Relaxed structures from a DFT study of these cases:
- solid Ca(dme)(C5H5)2; molecular crystal
- gaseous Ca(dme)(C5H5)2

They can include metastable forms, forms that only their symmetry keeps from distorting, and reference structures, such as a clean host or a free molecule. Many lattices were held, and may come from another functional.

The crystal (CaC14H20O2), relaxed in rev-vdW-DF2 with the lattice free:
{"group": "Fdd2", "cell": {"a": 13.475, "b": 22.044, "c": 9.079}, "sites": [["C", "16b", 0.0423, 0.0224, 0.0352], ["C", "16b", 0.051, 0.2448, 0.6446], ["C", "16b", 0.0801, 0.2698, 0.7823], ["C", "16b", 0.0829, 0.1836, 0.6404], ["C", "16b", 0.1079, 0.1073, 0.1663], ["C", "16b", 0.1184, 0.4203, 0.0255], ["C", "16b", 0.1203, 0.4737, 0.113], ["Ca", "8a", 0, 0, 0.3876], ["H", "16b", 0.0108, 0.2679, 0.5569], ["H", "16b", 0.0365, 0.0521, 0.937], ["H", "16b", 0.066, 0.316, 0.8203], ["H", "16b", 0.067, 0.3396, 0.3921], ["H", "16b", 0.0726, 0.1522, 0.549], ["H", "16b", 0.0858, 0.377, 0.0572], ["H", "16b", 0.0872, 0.1411, 0.0824], ["H", "16b", 0.0883, 0.4788, 0.2225], ["H", "16b", 0.1067, 0.1281, 0.2764], ["H", "16b", 0.1155, 0.4995, 0.532], ["O", "16b", 0.0362, 0.0587, 0.1669]]}

A free molecule (14 C, 1 Ca, 20 H and 2 O atoms), relaxed in rev-vdW-DF2:
37
pbc="F F F"
H 2.682 -1.245 2.666
H 2.731 -1.851 0.965
H 2.935 -0.098 1.304
H -3.555 -1.691 0.6
H -3.271 0.034 1.057
H -3.108 -0.484 -0.656
H 0.503 -2.228 2.905
H 0.394 -2.735 1.179
H -1.86 -2.338 2.175
H -1.398 -0.644 2.58
H 1.741 3.299 -0.453
H -0.474 3.279 -1.992
H 1.051 2.435 2.015
H -2.538 2.434 -0.477
H -1.591 1.908 2.005
H -0.637 0.416 -3.679
H 1.842 1.324 -3.13
H -0.922 -2 -2.499
H 3.103 -0.534 -1.637
H 1.388 -2.592 -1.244
O 1.016 -0.771 1.502
O -1.563 -1.069 0.545
C 2.423 -1.017 1.618
C -2.959 -0.786 0.388
C 0.223 -1.9 1.886
C -1.227 -1.481 1.876
C 0.747 2.981 -0.139
C -0.419 2.977 -0.947
C 0.385 2.527 1.157
C -1.5 2.517 -0.153
C -1.003 2.239 1.148
C 0.11 -0.094 -3.073
C 1.417 0.381 -2.79
C -0.039 -1.362 -2.453
C 2.073 -0.59 -1.991
C 1.172 -1.669 -1.783
Ca 0.127 0.428 -0.476

A free molecule (14 C, 1 Ca, 20 H and 2 O atoms), relaxed in rev-vdW-DF2:
37
pbc="F F F"
H -3.383 0.378 -2.039
H -3.387 -0.351 -0.386
H -2.835 1.343 -0.624
H 2.119 -3.134 -1.247
H 2.697 -1.482 -1.688
H 2.564 -1.959 0.04
H -1.949 -1.397 -2.799
H -1.803 -2.128 -1.159
H 0.182 -2.641 -2.568
H 0.494 -0.883 -2.809
H 0.666 1.975 -2.419
H -0.508 3.479 -0.51
H 2.932 0.933 -1.38
H 1.007 3.33 1.72
H 3.128 1.754 1.187
H 0.471 -2.435 2.223
H 1.451 -0.246 3.472
H -2.059 -1.901 1.467
H -0.474 1.643 3.474
H -2.648 0.625 2.248
O -1.501 -0.068 -1.256
O 0.772 -1.587 -0.866
C -2.861 0.34 -1.068
C 2.117 -2.069 -0.957
C -1.387 -1.367 -1.847
C 0.074 -1.637 -2.116
C 1.025 2.106 -1.399
C 0.403 2.893 -0.393
C 2.206 1.548 -0.848
C 1.205 2.824 0.776
C 2.316 1.989 0.499
C -0.053 -1.491 2.371
C 0.461 -0.343 3.029
C -1.382 -1.207 1.966
C -0.553 0.65 3.034
C -1.691 0.118 2.376
Ca 0.186 0.398 0.497
